DFT results

WMo2O7 in Cc, #9 | r2SCAN+rVV10 | mass per unit volume 7.14 g/cm³ | energy relative to competing phases 53 meV/atom | cohesive energy per atom 6.21 eV/atom | electronic DOS g(EF) 0.27 per eV per atom
MgAl2GeO6 in R-3, #148 | r2SCAN | mass per unit volume 4.57 g/cm³ | energy relative to competing phases 56 meV/atom | cohesive energy per atom 5.76 eV/atom
ScRh3O6 in P21/c, no spin | r2SCAN | mass per unit volume 6.90 g/cm³ | cohesive energy per atom 5.36 eV/atom
Rb3Y2(AsO4)3 in C2, #5 | r2SCAN | mass per unit volume 4.52 g/cm³ | energy relative to competing phases 23 meV/atom | cohesive energy per atom 4.97 eV/atom